First-principles data

We ran DFT-r2SCAN on the cadmium-cadmium pair (CdGa–CdGa) in α-GaN (M$_{tot}$ = 1 μ_B at q = -1, M$_{tot}$ = 0 μ_B at q = -2) (remark: the pair isn't bound at some charges) and found that its ΔQ (-1/-2) is 1.07 amu^½ Å and its largest atomic displacement between the -1 and -2 charge states is 0.05 Å.
We ran DFT-r2SCAN on the gold-sodium pair (Au$_{\mathrm{Si}}$–Na$_{\mathrm{i}}$) in diamond cubic Si (net spin moment: 0 μB for charge 0, 1 μB for charge -1, metastable defect configuration for charge 0) (remark: the spin is unsure) and found that its ΔQ (0/-1) is 2.65 amu^½ Å and its largest atomic displacement between the 0 and -1 charge states is 0.14 Å.
When a substitutional fluorine impurity at the carbon site (FC) in 3C-SiC (F-43m, no. 216) (M$_{tot}$ = 1 μ_B at q = +2, M$_{tot}$ = 0 μ_B at q = +1) is calculated with HISS, the ΔQ (+2/+1) is 4.55 amu^½ Å and the largest atomic displacement between the +2 and +1 charge states is 0.73 Å.
We ran DFT-r2SCAN on an oxygen divacancy (VO–VO) in baddeleyite-type HfO$_{2}$ (first O site 3-coordinate by Hf, mean 2.08 Å, second O site 3-coordinate by Hf, mean 2.08 Å, spin-only moments 1 μB (charge +3) and 0 μB (charge +2)) (remark: the pair isn't bound at some charges) and found that its ΔQ (+3/+2) is 3.47 amu^½ Å and its largest atomic displacement between the +3 and +2 charge states is 0.21 Å.
We ran DD-r²SCAN on the phosphorus-vacancy pair (PSi–VN) in β-Si$_{3}$N$_{4}$ (3-fold Si-coordinated N site, mean distance 1.74 Å, total magnetic moment 0 μB for q = +2 and 1 μB for q = +1) (remark: one charge is never the lowest (negative U)) and found that its ΔQ (+2/+1) is 5.76 amu^½ Å and its largest atomic displacement between the +2 and +1 charge states is 0.93 Å.
When Al on Si's site next to interstitial H in alpha-quartz SiO2 (P3221) (net spin 0 μB at charge 0 and 1 μB at charge -1) is calculated with DD-r²SCAN (remark: one charge is never the lowest (negative U)), the ΔQ (0/-1) is 3.83 amu^½ Å and the largest atomic displacement between the 0 and -1 charge states is 1.49 Å.
When Mo on In's site next to a vacancy of In in bixbyite In2O3 (Ia-3) (on the In site with 6 O neighbours at a mean 2.19 Å and the In site with 6 O neighbours at a mean 2.19 Å, net spin 1 μB at charge +3 and 0 μB at charge +2) is calculated with HISS (remark: one charge is never the lowest (negative U)), the ΔQ (+3/+2) is 3.47 amu^½ Å and the largest atomic displacement between the +3 and +2 charge states is 0.14 Å.
We ran DFT-r2SCAN on the lanthanum-vacancy pair (LaAl–VO) in alpha-Al$_{2}$O$_{3}$ (M$_{tot}$ = 0 μ_B at q = 0, M$_{tot}$ = 1 μ_B at q = -1) and found that its ΔQ (0/-1) is 2.15 amu^½ Å and its largest atomic displacement between the 0 and -1 charge states is 0.15 Å.